First-principles data

Q: What does PBEsol (partly with r²SCAN force constants) + T-matrix and Boltzmann transport give for Zr on In's site in ZnInGaO4 in R3m (ordered model, charge +1, no free-carrier scattering, 1e20 defects/cm³) (remark: the same calculation in r2SCAN missed its lab check on dopants that give free carriers; the defect's scattering is probably a little low; the change in the bonds probably reaches beyond the atoms calculated; the real, disordered material conducts heat much less well)?
A: The lattice thermal conductivity perpendicular to the c axis at room temperature is 24.2 W m⁻¹ K⁻¹ and the κL ∥ c at room temperature is 18.0 W m⁻¹ K⁻¹.

Task: estimate the PBEsol (partly with r²SCAN force constants) + T-matrix and Boltzmann transport result for H on C's site in 3C-SiC in F-43m (charge +1, H relaxed off the site, like an interstitial beside a vacancy, no free-carrier scattering, 1e20 defects/cm³) (remark: the same calculation in r2SCAN missed its lab check on dopants that give free carriers; may not be converged in the phonon mesh; from a small supercell, whose images affect the defect strongly).
Answer: κL (300 K, defect mass perturbation only) 456 W m⁻¹ K⁻¹

Q: What does PBEsol (partly with r²SCAN force constants) + T-matrix and Boltzmann transport give for a hydrogen-for-nitrogen substitution in boron nitride in F4̄3m, no. 216 (charge state +1, 1 unpaired electron, free-carrier scattering neglected, defect concentration 1 × 10²⁰ cm⁻³) (remark: the same calculation in r2SCAN missed its lab check on dopants that give free carriers; the defect's scattering is probably a little low; leaves out scattering by the defect's spin or reorientation; from a small supercell, whose images affect the defect strongly)?
A: The phonon thermal conductivity at room temperature with defect-induced force-constant changes but no mass difference is 303 W m⁻¹ K⁻¹.

Task: estimate the HSE06 (partly with r²SCAN force constants) + T-matrix and Boltzmann transport result for a platinum substitutional in diamond (carbon) (q = +1, 1 unpaired spin, without phonon-carrier scattering) (remark: the same calculation in r2SCAN missed its lab check on dopants that give free carriers; leaves out scattering by the defect's spin or reorientation; rough, as it's largely extrapolated to long waves; rough, as its electronic state depends on the k-points; the force constants are rough).
Answer: phononic thermal conductivity at room temperature with 1 × 10²¹ defects per cubic centimetre 65.5 W m⁻¹ K⁻¹

Task: estimate the PBEsol (partly with r²SCAN force constants) + T-matrix and Boltzmann transport result for a hafnium-for-germanium substitution in rutile germanium(IV) oxide (uncharged defects at 1E20/cm3, mean over crystal directions) (remark: the same calculation in r2SCAN missed its lab check).
Answer: κL (300 K, defect mass perturbation only) 35.4 W m⁻¹ K⁻¹ and phonon thermal conductivity at room temperature with defect-induced force-constant changes but no mass difference 39.0 W m⁻¹ K⁻¹

Task: estimate the r²SCAN + T-matrix and Boltzmann transport result for a silicon-for-beryllium substitution in wurtzite beryllium monoxide in P6₃mc, no. 186 (charge state +2, free-carrier scattering neglected, defect concentration 1 × 10²⁰ cm⁻³, directionally averaged) (remark: this method missed its lab check on dopants that give free carriers).
Answer: κL (300 K, defect mass perturbation only) 229 W m⁻¹ K⁻¹

Q: What does HSE06 (partly with r²SCAN force constants) + T-matrix and Boltzmann transport give for a lithium-for-aluminum substitution in wurtzite aluminium nitride in P6₃mc, no. 186 (charge state -2, free-carrier scattering neglected, defect concentration 1 × 10²⁰ cm⁻³, directionally averaged) (remark: the same calculation in r2SCAN missed its lab check on dopants that give free carriers)?
A: The κL (300 K, defect mass perturbation only) is 282 W m⁻¹ K⁻¹.

Q: What does r²SCAN + T-matrix and Boltzmann transport give for a cadmium-for-gallium substitution in wurtzite gallium mononitride in P6₃mc, no. 186 (charge state -1, free-carrier scattering neglected, defect concentration 1 × 10²⁰ cm⁻³, directionally averaged) (remark: this method missed its lab check on dopants that give free carriers; the defect's scattering is probably a little low)?
A: The phonon thermal conductivity at room temperature with defect-induced force-constant changes but no mass difference is 151 W m⁻¹ K⁻¹.

Task: estimate the PBEsol (partly with r²SCAN force constants) + T-matrix and Boltzmann transport result for a tantalum-for-hafnium substitution in monoclinic hafnium(IV) oxide in P2₁/c, no. 14 (charge state +1, free-carrier scattering neglected, defect concentration 1 × 10²⁰ cm⁻³, directionally averaged) (remark: the same calculation in r2SCAN missed its lab check on dopants that give free carriers; the defect's scattering is probably a little low; the change in the bonds probably reaches beyond the atoms calculated; the host's anharmonic force constants fit less well than usual).
Answer: lattice thermal conductivity κL at room temperature for a boundary mean free path of 20 nm 5.27 W m⁻¹ K⁻¹, lattice thermal conductivity κL at room temperature for a boundary mean free path of 100 nm 8.31 W m⁻¹ K⁻¹ and lattice thermal conductivity κL at room temperature for a boundary mean free path of 1000 nm 11.5 W m⁻¹ K⁻¹

Q: What does r²SCAN + T-matrix and Boltzmann transport give for P on B's site in cubic BAs in F-43m (charge +1, 1 unpaired electron, no free-carrier scattering) (remark: this method missed its lab check on dopants that give free carriers; leaves out scattering by the defect's spin or reorientation; rough, as its electronic state depends on the k-points)?
A: The κph (T = 300 K, n_def = 1 × 10¹⁷ cm⁻³) is 1420 W m⁻¹ K⁻¹, the lattice thermal conductivity at room temperature for a defect concentration of 1 × 10¹⁸ cm⁻³ is 1180 W m⁻¹ K⁻¹, the κL at room temperature with 1 × 10¹⁹ defects/cm³ is 508 W m⁻¹ K⁻¹ and the phonon thermal conductivity at room temperature and a defect density of 1 × 10²⁰ cm⁻³ is 119 W m⁻¹ K⁻¹.

Q: What does r²SCAN + T-matrix and Boltzmann transport give for a manganese-for-aluminum substitution in α-aluminum(III) oxide in R3̄c, no. 167 (charge state +1, 3 unpaired electrons, free-carrier scattering neglected, directionally averaged) (remark: this method missed its lab check on dopants that give free carriers; the defect's scattering is probably a little low; leaves out scattering by the defect's spin or reorientation)?
A: The κph (T = 300 K, n_def = 1 × 10¹⁷ cm⁻³) is 39.5 W m⁻¹ K⁻¹, the lattice thermal conductivity at room temperature for a defect concentration of 1 × 10¹⁸ cm⁻³ is 39.5 W m⁻¹ K⁻¹, the κL at room temperature with 1 × 10¹⁹ defects/cm³ is 39.1 W m⁻¹ K⁻¹, the phonon thermal conductivity at room temperature and a defect density of 1 × 10²⁰ cm⁻³ is 36.3 W m⁻¹ K⁻¹ and the phononic thermal conductivity at room temperature with 1 × 10²¹ defects per cubic centimetre is 25.3 W m⁻¹ K⁻¹.

Q: What does r²SCAN + T-matrix and Boltzmann transport give for a nitrogen-for-oxygen substitution in monoclinic gallium sesquioxide (threefold (two tetrahedral Ga neighbors) O site, neutral, 1 unpaired electron, 1e20 defects/cm³, axes b < c < a) (remark: this method missed its lab check; leaves out scattering by the defect's spin or reorientation)?
A: The κL along a at room temperature is 14.1 W m⁻¹ K⁻¹, the lattice thermal conductivity along the b axis at room temperature is 22.9 W m⁻¹ K⁻¹ and the lattice thermal conductivity perpendicular to the ab plane at room temperature is 18.0 W m⁻¹ K⁻¹.

Q: What does r²SCAN + T-matrix and Boltzmann transport give for the hydrogen interstitial in diamond-cubic germanium (net charge +1 per defect, number density 1 x 10^20/cm^3, scattering by free charge carriers excluded) (remark: this method missed its lab check on dopants that give free carriers; rough, as an atom is too loosely held to be harmonic)?
A: The lattice thermal conductivity κL at room temperature for a boundary mean free path of 20 nm is 7.85 W m⁻¹ K⁻¹, the lattice thermal conductivity κL at room temperature for a boundary mean free path of 100 nm is 16.8 W m⁻¹ K⁻¹ and the lattice thermal conductivity κL at room temperature for a boundary mean free path of 1000 nm is 30.9 W m⁻¹ K⁻¹.

Q: What does HSE06 (partly with r²SCAN force constants) + T-matrix and Boltzmann transport give for a chlorine-for-phosphorus substitution in zinc-blende aluminum monophosphide in F4̄3m, no. 216 (net charge +2 per defect, number density 1 x 10^20/cm^3, scattering by free charge carriers excluded) (remark: the same calculation in r2SCAN missed its lab check on dopants that give free carriers)?
A: The κL (300 K, defect mass perturbation only) is 104 W m⁻¹ K⁻¹.

Q: What does HSE06 (partly with r²SCAN force constants) + T-matrix and Boltzmann transport give for the zinc interstitial in diamond cubic elemental silicon (neutral charge state, defect density 1×10²⁰ cm⁻³) (remark: the same calculation in r2SCAN missed its lab check; from a small supercell, whose images affect the defect strongly)?
A: The lattice thermal conductivity κL at room temperature for a boundary mean free path of 20 nm is 13.2 W m⁻¹ K⁻¹, the lattice thermal conductivity κL at room temperature for a boundary mean free path of 100 nm is 24.6 W m⁻¹ K⁻¹ and the lattice thermal conductivity κL at room temperature for a boundary mean free path of 1000 nm is 38.2 W m⁻¹ K⁻¹.

Q: What does r²SCAN + T-matrix and Boltzmann transport give for a sodium-for-silicon substitution in β-trisilicon tetranitride (charge state -3, free-carrier scattering neglected, defect concentration 1 × 10²⁰ cm⁻³, directionally averaged) (remark: this method missed its lab check on dopants that give free carriers; the defect's scattering is probably a little low; this method makes the pure crystal's conductivity far too high)?
A: The phonon thermal conductivity at room temperature with defect-induced force-constant changes but no mass difference is 63.4 W m⁻¹ K⁻¹.

Q: What does HSE06 (partly with r²SCAN force constants) + T-matrix and Boltzmann transport give for a niobium-for-indium substitution in ZB indium monophosphide (neutral defect with 2 unpaired electrons, concentration 1 × 10²⁰ cm⁻³) (remark: the same calculation in r2SCAN missed its lab check; leaves out scattering by the defect's spin or reorientation; from a small supercell, whose images affect the defect strongly)?
A: The κL (300 K, defect mass perturbation only) is 63.5 W m⁻¹ K⁻¹ and the phonon thermal conductivity at room temperature with defect-induced force-constant changes but no mass difference is 49.3 W m⁻¹ K⁻¹.

Task: estimate the HSE06 (partly with r²SCAN force constants) + T-matrix and Boltzmann transport result for an arsenic-for-zirconium substitution in monoclinic zirconium(IV) oxide (1 × 10²⁰ defects per cm³ in the -1 charge state, phonon-carrier scattering not included, axes chosen so that a < b < c) (remark: the same calculation in r2SCAN missed its lab check on dopants that give free carriers; the defect's scattering is probably a little low; the host's anharmonic force constants fit less well than usual).
Answer: κL along a at room temperature 9.84 W m⁻¹ K⁻¹, lattice thermal conductivity along the b axis at room temperature 11.8 W m⁻¹ K⁻¹ and lattice thermal conductivity perpendicular to the ab plane at room temperature 8.72 W m⁻¹ K⁻¹

Task: estimate the HSE06 (partly with r²SCAN force constants) + T-matrix and Boltzmann transport result for a silicon-for-gallium substitution in cubic gallium monoarsenide (net charge +1 per defect, number density 1 x 10^20/cm^3, scattering by free charge carriers excluded) (remark: the same calculation in r2SCAN missed its lab check on dopants that give free carriers; the defect's scattering is probably a little low).
Answer: phonon thermal conductivity at room temperature with defect-induced force-constant changes but no mass difference 41.5 W m⁻¹ K⁻¹

Q: What does PBEsol (partly with r²SCAN force constants) + T-matrix and Boltzmann transport give for an iron-for-indium substitution in bixbyite diindium trioxide (S6-symmetric In site, charge +2, 3 unpaired electrons, no free-carrier scattering, 1e20 defects/cm³) (remark: the same calculation in r2SCAN missed its lab check on dopants that give free carriers; the defect's scattering is probably a little low; leaves out scattering by the defect's spin or reorientation; the change in the bonds probably reaches beyond the atoms calculated)?
A: The lattice thermal conductivity κL at room temperature for a boundary mean free path of 20 nm is 3.23 W m⁻¹ K⁻¹, the lattice thermal conductivity κL at room temperature for a boundary mean free path of 100 nm is 5.30 W m⁻¹ K⁻¹ and the lattice thermal conductivity κL at room temperature for a boundary mean free path of 1000 nm is 8.92 W m⁻¹ K⁻¹.

Task: estimate the PBEsol (partly with r²SCAN force constants) + T-matrix and Boltzmann transport result for a hydrogen-for-phosphorus substitution in zinc-blende gallium monophosphide (charge state +2, off-center H, free-carrier scattering neglected, defect concentration 1×10²⁰ cm⁻³) (remark: the same calculation in r2SCAN missed its lab check on dopants that give free carriers; the defect's scattering is probably a little low; rough, as an atom is too loosely held to be harmonic).
Answer: phonon thermal conductivity at room temperature with defect-induced force-constant changes but no mass difference 20.4 W m⁻¹ K⁻¹

Task: estimate the r²SCAN + T-matrix and Boltzmann transport result for the iron interstitial in rock-salt magnesium monoxide (defect charge +2, spin moment 4 μB, concentration 1·10²⁰ cm⁻³, neglecting scattering by free electrons and holes) (remark: this method missed its lab check on dopants that give free carriers; the defect's scattering is probably a little low; leaves out scattering by the defect's spin or reorientation; rough, as an atom is too loosely held to be harmonic).
Answer: lattice thermal conductivity at room temperature with defect scattering from force-constant changes only (defect mass neglected) 31.5 W m⁻¹ K⁻¹

Q: What does PBEsol (partly with r²SCAN force constants) + T-matrix and Boltzmann transport give for C on As's site in zinc-blende InAs in F-43m (charge -1, no free-carrier scattering, 1e20 defects/cm³) (remark: the same calculation in r2SCAN missed its lab check on dopants that give free carriers; the host's gap nearly or wholly closes in this functional)?
A: The κL (300 K, defect mass perturbation only) is 18.5 W m⁻¹ K⁻¹.

Task: estimate the r²SCAN + T-matrix and Boltzmann transport result for a niobium-for-zinc substitution in wurtzite zinc monoxide (charge state +3, free-carrier scattering neglected, defect concentration 1 × 10²⁰ cm⁻³, directionally averaged) (remark: this method missed its lab check on dopants that give free carriers; the change in the bonds probably reaches beyond the atoms calculated).
Answer: κL (300 K, defect mass perturbation only) 45.4 W m⁻¹ K⁻¹